rSCAN run on rhombohedral SrBiFeNbO6 (R3, no. 146) finished: largest atomic spin magnetic moment = 3.640 μB
PBEsol run on tetragonal Co3Pd5 (P4/mmm, no. 123), -3% biaxial strain in the (001) plane finished: lattice strain perpendicular to the (001) planes = 3.554 %